Nb3Te (Pm-3n); DFT (r2SCAN); magnetization M 0.0 μB per atom
hexagonal LaNiPb (P-6m2); DFT (r2SCAN); magnetization M 0.0 μB per atom
tetragonal BCsLi2N2 (I4/mmm); DFT-PBEsol; magnetization M 0.0 μB per atom
monoclinic BIS3Tl4 (Cm); DFT (r2SCAN); magnetization M 0.0 μB per atom